Calculated properties

Zr at the coincidence interface of Cu(111) with Ti(0001), substituting on the most compressed Cu site, one solute atom per 0.66 nm², matched at 4:3 surface cells, rotated by 30°, Ti strained by -0.6% and -0.6% | r2SCAN (remark: not checked against measurements; an idealized interface, with no sites tried inside the Ti) | impurity segregation energy with respect to the substitutional position in bulk Cu (negative = attractive) -0.04 eV
cubic yttria, vanadium-for-yttrium substitution, at the Y site with 6 O neighbors (average distance 2.28 Å), spin moment 1 μB in the +3 charge state and 0 μB in the +2 charge state | HISS (remark: the host also self-traps holes; such barriers missed their lab check, and real ones can be far lower) | classical h⁺ capture barrier (CCD curve crossing, q_initial = +2) 0.07 eV | Marcus-theory energy barrier to hole capture, initial charge +2 0.07 eV
monoclinic HfO2 in P21/c, La on Hf's site next to Zr on Hf's site, charge +1, spin 1, about C1 symmetry, nucleus: O with 2 Hf at 2.05 to 2.11 Å, 1 O at 2.10 Å and 1 La at 2.34 Å, 3.36 Å from the atom with the most spin | HSE06 | p-projected spin magnetization within the atom's PAW sphere 0.428 electrons
bare germanium (001) surface with a 2×1 reconstruction, band of the wag of SiH2 bonded to Ge and Si (mixed with the twist of SiH2 bonded to Ge and Si; rock of SiH3 bonded to Si; one mode per cell) at the reacting site after the step Si2H6(g) → Si2H5* + H* (at neighbouring atoms of two dimers in one row (bare Ge and bare Ge)), A_cell = 2.6 nm² | r2SCAN+rVV10 (remark: the product may have lower forms) | harmonic frequency ω 667 cm^-1 | harmonic wavenumber with deuterium substituted for hydrogen 512 cm^-1
[Mo(C2H6O7P2)(H2O)4]+ in water, octahedral, quartet, ligand bound by 2 phosphoryl O, protonated at alcohol O and phosphoryl O ×2; ligand, in any protonation state: 1-hydroxyethane-1,1-diphosphonate | B3LYP-D4/C-PCM with no outer waters | shortest Mo–O(phosphoryl) bond length 2.082 Å | longest Mo–O_phosphoryl bond length 2.090 Å | shortest Mo–O(water) distance 2.148 Å | greatest molybdenum–oxygen bond length to an aqua ligand 2.170 Å
(101) surface of α-cristobalite SiO2 with 4.9 Q³ silanols/nm², band of the Hf-N stretch of NH2 bonded to Hf (mixed with the motion of the slab's own bonds; one mode per cell) at the reacting site after the step O-HfCl3* + NH3 → O-HfCl2(NH2)* + HCl (earlier: HfCl4 binds at O-H and loses Cl as HCl), A_cell = 1.6 nm² | rev-vdW-DF2 (remark: such values missed their lab check in r2SCAN+rVV10; the product may have lower forms; less sure, as it couples to atoms that were held) | harmonic frequency ω 576 cm^-1
beta-silicon nitride, Ti(Si)-Al(Si) complex, charge -1, atom: N with 1 Si at 1.69 Å, 1 Al at 1.83 Å and 1 Ti at 1.83 Å, 1.8 Å from the defect | PBEsol ΔSCF on r2SCAN geometries (remark: such values missed their lab check) | N 1s core-level shift relative to the same site in the perfect crystal -1.59 eV | N 1s XPS chemical shift vs. the mean of all nitrogen sites in the defect-free crystal -1.50 eV
amorphous indium zinc oxide with an atomic In:Zn ratio of 1:1, O atom (bonded to 3 In; to 3 In and 1 Zn without the defect; 2.62 Å from the defect) at an O vacancy holding one H (charge +1; as H on metal; the missing O was bonded to 1 In and 2 Zn; nearest metals Zn at 1.8 Å, Zn at 1.9 Å, In at 2.4 Å, In at 3.4 Å and Zn at 3.5 Å) | HSE06 on r2SCAN geometries (remark: such values missed their lab check; a learned potential made the glass) | nuclear quadrupole coupling constant C_Q of ¹⁷O 6.21 MHz